Au$_{2}$HfZr$_{3}$ (P4mm); DFT (r2SCAN); absorption cross section per unit volume of a small sphere in water from 400 to 700 nm 13 μm²/μm³; absorption cross section per unit volume of a small sphere in water from 700 to 1350 nm 4.6 μm²/μm³
YPt2Al5 (Immm); DFT (r2SCAN); absorption cross section per unit volume of a small sphere in water from 400 to 700 nm 13 μm²/μm³; absorption cross section per unit volume of a small sphere in water from 700 to 1350 nm 4.8 μm²/μm³
Fe$_{4}$MnTi$_{5}$ (P4/mmm); DFT (r2SCAN); absorption cross section per unit volume of a small sphere in water from 400 to 700 nm 6.9 μm²/μm³; absorption cross section per unit volume of a small sphere in water from 700 to 1350 nm 2.8 μm²/μm³
Ba2Al3Ge (Pmm2); DFT (r2SCAN); absorption cross section per unit volume of a small sphere in water from 400 to 700 nm 12 μm²/μm³; absorption cross section per unit volume of a small sphere in water from 700 to 1350 nm 5.4 μm²/μm³
Ag$_{2}$Pd$_{3}$Se$_{6}$ (C2/m); DFT (r2SCAN); absorption cross section per unit volume of a small sphere in water from 400 to 700 nm 24 μm²/μm³; absorption cross section per unit volume of a small sphere in water from 700 to 1350 nm 4.4 μm²/μm³
AuCuGa$_{2}$Zr$_{2}$ (P3m1); DFT (r2SCAN); absorption cross section per unit volume of a small sphere in water from 400 to 700 nm 13 μm²/μm³; absorption cross section per unit volume of a small sphere in water from 700 to 1350 nm 4.0 μm²/μm³
PdAu3Zn2 (C2/m); DFT (r2SCAN); absorption cross section per unit volume of a small sphere in water from 400 to 700 nm 26 μm²/μm³; absorption cross section per unit volume of a small sphere in water from 700 to 1350 nm 3.0 μm²/μm³
Ag$_{2}$Br$_{9}$Cs$_{3}$Pd (P$\bar{3}$m1); r2SCAN+rVV10; absorption cross section per unit volume of a small sphere in water from 400 to 700 nm 25 μm²/μm³; absorption cross section per unit volume of a small sphere in water from 700 to 1350 nm 20 μm²/μm³
Ni$_{3}$Rh$_{3}$Ti$_{2}$ (Pmmm); DFT (r2SCAN); absorption cross section per unit volume of a small sphere in water from 400 to 700 nm 6.8 μm²/μm³; absorption cross section per unit volume of a small sphere in water from 700 to 1350 nm 2.3 μm²/μm³
AlCuSc$_{2}$ (P4/mmm); DFT (r2SCAN); absorption cross section per unit volume of a small sphere in water from 400 to 700 nm 19 μm²/μm³; absorption cross section per unit volume of a small sphere in water from 700 to 1350 nm 6.1 μm²/μm³
PdPt$_{3}$Sb$_{2}$ (C2/m); DFT (r2SCAN); absorption cross section per unit volume of a small sphere in water from 400 to 700 nm 16 μm²/μm³; absorption cross section per unit volume of a small sphere in water from 700 to 1350 nm 4.4 μm²/μm³
CoPt$_{6}$Ti (P4/mmm); DFT (r2SCAN); absorption cross section per unit volume of a small sphere in water from 400 to 700 nm 7.7 μm²/μm³; absorption cross section per unit volume of a small sphere in water from 700 to 1350 nm 2.7 μm²/μm³
Sr2Pt4SnGe3 (P-4m2); DFT (r2SCAN); absorption cross section per unit volume of a small sphere in water from 400 to 700 nm 30 μm²/μm³; absorption cross section per unit volume of a small sphere in water from 700 to 1350 nm 5.0 μm²/μm³
Sr2Ag3In4Al (P-4m2); DFT (r2SCAN); absorption cross section per unit volume of a small sphere in water from 400 to 700 nm 22 μm²/μm³; absorption cross section per unit volume of a small sphere in water from 700 to 1350 nm 5.8 μm²/μm³
AlGeTa$_{6}$ (Pm$\bar{3}$); DFT (r2SCAN); absorption cross section per unit volume of a small sphere in water from 400 to 700 nm 12 μm²/μm³; absorption cross section per unit volume of a small sphere in water from 700 to 1350 nm 4.9 μm²/μm³
AuHfNTi$_{2}$ (P4/mmm); DFT (r2SCAN); absorption cross section per unit volume of a small sphere in water from 400 to 700 nm 15 μm²/μm³; absorption cross section per unit volume of a small sphere in water from 700 to 1350 nm 4.4 μm²/μm³
Cu$_{2}$Ni$_{4}$Zn$_{3}$ (C2/m); DFT (r2SCAN); absorption cross section per unit volume of a small sphere in water from 400 to 700 nm 19 μm²/μm³; absorption cross section per unit volume of a small sphere in water from 700 to 1350 nm 5.1 μm²/μm³
AlCeRu (Pnma); DFT (r2SCAN); absorption cross section per unit volume of a small sphere in water from 400 to 700 nm 9.3 μm²/μm³; absorption cross section per unit volume of a small sphere in water from 700 to 1350 nm 3.4 μm²/μm³
PdS$_{4}$Se$_{2}$Ta$_{2}$ (C2/m); r2SCAN+rVV10; absorption cross section per unit volume of a small sphere in water from 400 to 700 nm 7.7 μm²/μm³; absorption cross section per unit volume of a small sphere in water from 700 to 1350 nm 3.8 μm²/μm³
Al$_{4}$InRh$_{5}$ (P4/mmm); DFT (r2SCAN); absorption cross section per unit volume of a small sphere in water from 400 to 700 nm 19 μm²/μm³; absorption cross section per unit volume of a small sphere in water from 700 to 1350 nm 6.0 μm²/μm³
Ba$_{3}$In$_{3}$Pd$_{2}$ (Cmcm); DFT (r2SCAN); absorption cross section per unit volume of a small sphere in water from 400 to 700 nm 27 μm²/μm³; absorption cross section per unit volume of a small sphere in water from 700 to 1350 nm 7.3 μm²/μm³
PdPt2Bi4 (C2/m); r2SCAN+rVV10; absorption cross section per unit volume of a small sphere in water from 400 to 700 nm 17 μm²/μm³; absorption cross section per unit volume of a small sphere in water from 700 to 1350 nm 3.5 μm²/μm³
IrTi$_{6}$Zn (Pm$\bar{3}$); DFT (r2SCAN); absorption cross section per unit volume of a small sphere in water from 400 to 700 nm 16 μm²/μm³; absorption cross section per unit volume of a small sphere in water from 700 to 1350 nm 3.7 μm²/μm³
AuCu3-type ThSn3 (Pm-3m); DFT (r2SCAN); absorption cross section per unit volume of a small sphere in water from 400 to 700 nm 12 μm²/μm³; absorption cross section per unit volume of a small sphere in water from 700 to 1350 nm 4.1 μm²/μm³
Bi$_{2}$SnSr$_{2}$ (P4/mbm); r2SCAN+rVV10; absorption cross section per unit volume of a small sphere in water from 400 to 700 nm 14 μm²/μm³; absorption cross section per unit volume of a small sphere in water from 700 to 1350 nm 10 μm²/μm³
CSc$_{2}$Sn (P6$_{3}$/mmc); DFT (r2SCAN); absorption cross section per unit volume of a small sphere in water from 400 to 700 nm 18 μm²/μm³; absorption cross section per unit volume of a small sphere in water from 700 to 1350 nm 4.9 μm²/μm³
AlGa$_{3}$Sc$_{2}$ (Fmmm); DFT (r2SCAN); absorption cross section per unit volume of a small sphere in water from 400 to 700 nm 12 μm²/μm³; absorption cross section per unit volume of a small sphere in water from 700 to 1350 nm 4.6 μm²/μm³
Ba2Pd3As (Pmm2); DFT (r2SCAN); absorption cross section per unit volume of a small sphere in water from 400 to 700 nm 20 μm²/μm³; absorption cross section per unit volume of a small sphere in water from 700 to 1350 nm 6.4 μm²/μm³
DyPd2Si2 (dysprosium palladium silicide) (No. 139); DFT (r2SCAN); absorption cross section per unit volume of a small sphere in water from 400 to 700 nm 27 μm²/μm³; absorption cross section per unit volume of a small sphere in water from 700 to 1350 nm 5.8 μm²/μm³
As$_{4}$Cu$_{2}$Sr$_{3}$ (C2/m); DFT (r2SCAN); absorption cross section per unit volume of a small sphere in water from 400 to 700 nm 14 μm²/μm³; absorption cross section per unit volume of a small sphere in water from 700 to 1350 nm 4.1 μm²/μm³
Mg$_{3}$Ni$_{2}$Zn (Fd$\bar{3}$m); DFT (r2SCAN); absorption cross section per unit volume of a small sphere in water from 400 to 700 nm 16 μm²/μm³; absorption cross section per unit volume of a small sphere in water from 700 to 1350 nm 4.6 μm²/μm³
WC-type VN (P-6m2); DFT (r2SCAN); absorption cross section per unit volume of a small sphere in water from 400 to 700 nm 5.9 μm²/μm³; absorption cross section per unit volume of a small sphere in water from 700 to 1350 nm 2.1 μm²/μm³